Calculated properties

With r²SCAN+U and HSE06, we obtain for kieserite-type NiSeO4·H2O a highest polar longitudinal frequency of 3300 cm-1.
With r²SCAN+U and HSE06, we obtain for denningite-type CuMnTe4O10 a highest polar longitudinal frequency of 758 cm-1.